Task: estimate the vdW-DF3-opt1 result for tetragonal RuCuZn2 (#123).
Answer: volume 12.8 Å³ per atom

Q: What does GGA-PBEsol give for tetragonal Y2Hf2GeSi (#99)?
A: The E_f is -0.70 eV/atom.

Q: What does HSE give for ScHfIrCu (F-43m)?
A: The electronic DOS in a window of about ±0.2 eV centered on the Fermi energy is 0.548 states/eV per atom, the mean carrier speed at the Fermi energy is 4.629 10⁵ m/s, the G_VRH is 57.10 GPa, the Young's modulus (Voigt–Reuss–Hill average) is 152.8 GPa, the elastic tensor component C11 is 212.5 GPa and the elastic tensor component C12 is 129.2 GPa.

Q: What does HSE give for rhombohedral Ba2SeTe (#166)?
A: The calculated energy gap is 2.42 eV.

Task: estimate the r²SCAN result for tetragonal Ti3Pd5 (#123) (+3% (001) biaxial strain).
Answer: out-of-plane strain ε_⊥ for the (001) orientation -2.509 %

Task: estimate the GGA-PBEsol result for Cd2Zr3O8 (C2/m) (-2.4% uniaxial strain along [001]) (remark: without LO-TO splitting).
Answer: highest-frequency Γ mode without LO–TO splitting 652 cm-1

Q: What does HSE give for monoclinic SrGeTa2O8 (#12) (constrained to the SrGeV2O8 lattice)?
A: The calculated energy gap is 5.98 eV.

Task: estimate the vdW-DF-C09 result for trigonal W3TiV2C6 (#156) (remark: doubtful: it includes the strain energy of another functional's geometry).
Answer: E_f -0.30 eV/atom

Q: What does GGA-PBEsol give for cubic Ba3AsCl3 (#221)?
A: The lowest optical phonon frequency at Γ (imaginary shown as negative) is 38.44 cm-1 and the birefringence n_∥ − n_⊥ relative to the optic axis is 0.000.

Q: What does GLLB-SC give for Ca4TeSeF4 (Cmmm)?
A: The calculated direct band gap is 4.372 eV.

Task: estimate the r²SCAN result for L12 VPd3 ((111) in-plane biaxial strain of +2.4%, no out-of-plane cell relaxation) (remark: not the ground state).
Answer: lowest optical phonon frequency at Γ (imaginary shown as negative) 112.3 cm-1

Task: estimate the AM05 result for orthorhombic Na2GeClBr3 (#71).
Answer: volume 30.6 Å³ per atom

Task: estimate the LDA result for SrNiTeO6 (P312).
Answer: volume 12.7 Å³ per atom

Task: estimate the r²SCAN+SOC result for orthorhombic Ti2IrRh3Sn2 (#21).
Answer: volume 15.6 Å³ per atom

Task: estimate the vdW-DF3-opt2 result for tetragonal Hf2GaSb3 (#115).
Answer: calculated energy gap 0.00 eV

Q: What does r²SCAN give for Mg2ZnBe3As3H3 (R3)?
A: The calculated energy gap is 0.00 eV.

Task: estimate the PET-OMat-S (machine-learned potential) result for Ti3S (R-3c).
Answer: lowest optical phonon frequency at Γ (imaginary shown as negative) 44.22 cm-1

Task: estimate the r²SCAN result for rhombohedral Y3C (#167).
Answer: electronic DOS in a window of about ±0.2 eV centered on the Fermi energy 1.374 states/eV per atom

Q: What does GGA-PBEsol give for WGeSi (Cmmm) (remark: without LO-TO splitting)?
A: The highest-frequency Γ mode without LO–TO splitting is 402 cm-1.

Q: What does PET-OMAD-S (machine-learned potential) give for monoclinic In2AlGaP2Sb2 (#8)?
A: The E_f is -0.18 eV/atom.

Task: estimate the MACE-MPA-0 (machine-learned potential) result for orthorhombic plumbic oxide (#58) (under 3 GPa pressure) (remark: doubtful).
Answer: lowest optical phonon frequency at Γ (imaginary shown as negative) 32.16 cm-1

Q: What does r²SCAN give for tetragonal AgTl4AlSe8 (#111)?
A: The volume is 29.6 Å³ per atom.

Task: estimate the SevenNet-l3i5 (machine-learned potential) result for hexagonal TiRuGe (#187).
Answer: elastic tensor component C11 122.1 GPa, elastic tensor component C12 291.0 GPa, elastic tensor component C13 126.2 GPa, elastic tensor component C33 268.4 GPa and elastic tensor component C44 0.68 GPa

Task: estimate the HSE06+D3 result for InGaS3 (Cmc21) (-0.75% biaxial strain in the (010) plane).
Answer: lowest optical phonon frequency at Γ (imaginary shown as negative) 39.06 cm-1